Simulation summary

Calculations on intermetallic Ti2Cd (I4/mmm) with PET-OMAD-S (machine-learned potential) yield a frequency of the lowest Γ-point optical mode (negative values denote imaginary frequencies) of 108.1 cm⁻¹.

Calculations on HfSiO4 (hafnium silicate) (F-43m) with GGA-PBE (remark: doubtful) yield a hole effective mass (harmonic mean over directions) of 1.971 m0.

With rev-vdW-DF2, we obtain for InB3N2As2 (Pmm2) (at 4 GPa) a lattice parameter a of 3.278 angstrom, a b of 5.742 angstrom, a lattice parameter c of 5.791 angstrom, a volumetric mass density of 4.953 g/cc, an average distance from each atom to its closest neighbor of 1.662 angstrom and an average distance from the In site to its 2 nearest neighbors of 1.981 angstrom.

With GFN1-xTB (tight binding), we obtain for GaPt7 (Fm-3m) a longitudinal acoustic velocity (polycrystalline average) of 3.266 km s⁻¹, a polycrystalline transverse sound velocity of 0.602 km s⁻¹ and a Debye temperature from elastic wave velocities of 80.46 K.

Calculations on YGe2SbTe5 (P3m1) (at 1 GPa) with DFT-LDA yield a conduction-band effective mass of 0.25 m0.

With rev-vdW-DF2, we obtain for hafnium molybdenum lead sulfide (HfMoPb2S4) (P-6m2) ([1-100] axis strained uniaxially by +4.5%) a lattice parameter a of 3.489 angstrom, a lattice parameter c of 17.94 angstrom, a volumetric mass density of 7.374 g/cc, an average distance from each atom to its closest neighbor of 2.571 angstrom, a shortest Hf–X distance (X in the first shell) of 2.536 angstrom and a longest Hf bond length in the first coordination shell of 2.559 angstrom.

With GGA-PBE, we obtain for NiTeSe (P3m1) ([0001] axis strained uniaxially by +2%) a near-Fermi-level density of states (DOS, window half-width ≈ 0.2 eV) of 0.527 states/eV per atom, a mean Fermi velocity ⟨vF⟩ of 4.940 10⁵ m/s, a strain-induced change in total energy of 1.442 meV per atom and a uniaxial tensile stress (negative in compression) of 0.913 GPa.

With GGA-PBE, we obtain for Ta3AlC2 (P63/mmc) (+2.4% biaxial strain in the (10-10) plane) a near-Fermi-level density of states (DOS, window half-width ≈ 0.4 eV) of 0.221 states/eV per atom, a strain-induced change in total energy of 21.07 meV per atom and an average in-plane stress (tensile positive) of 10.27 GPa.

Calculations on magnesium zirconium titanium oxide (Mg2ZrTiO6) (P4/mmm) with GGA-PBEsol (remark: without LO-TO splitting) yield a maximum zone-center phonon frequency (no LO-TO splitting) of 894 cm⁻¹.

Calculations on NbMoN2 (P3m1) with GGA-PBEsol yield a heat of formation of -0.60 eV atom⁻¹.

With GGA-PBE, we obtain for rubidium cadmium arsenide (RbCd4As3) (R-3m) (under biaxial strain of +1% in the (0001) plane) a strain-induced change in total energy of 1.180 meV per atom and an average in-plane stress (tensile positive) of 0.813 GPa.

Calculations on 1:2 ordered perovskite barium magnesium niobate with r2SCAN+rVV10 yield a hole effective mass (harmonic mean over directions) of 1.299 m0.

Calculations on Cd2Hg2SeTe3 (Pmm2) with GGA-PBE yield a V/N of 34.9 Å³/atom.

Calculations on NbWS3Te (P3m1) (under biaxial strain of +1.6% in the (0001) plane) with rev-vdW-DF2 yield a calculated bandgap energy of 0.00 eV.

With GGA-PBE, we obtain for SiGe2N4 (P2_1/m) (sheared by +4.5% between the [001] and [010] axes) an average distance from each atom to its closest neighbor of 1.787 angstrom, a shortest N–X distance (X in the first shell) of 1.740 angstrom and a longest N bond length in the first coordination shell of 1.872 angstrom.

With GGA-PBEsol, we obtain for copper titanium tin oxide (Cu2TiSnO6) (R3) a volumetric mass density of 6.069 g/cc, an average distance from each atom to its closest neighbor of 1.965 angstrom, a lattice parameter a of 5.173 angstrom, a lattice parameter c of 13.80 angstrom and an average distance from the Cu site to its 6 nearest neighbors of 2.094 angstrom.